Simulation summary

Task: estimate the DFT (r2SCAN) result for V2AlB2 (Cmmm).
Answer: net spin moment 0.4 μB per atom

Q: What does DFT (PBEsol) give for MgIn₂N₂ (R-3m, no. 166) (remark: doubtful: it includes the strain energy of another functional's geometry)?
A: The heat of formation is -0.4 eV atom⁻¹.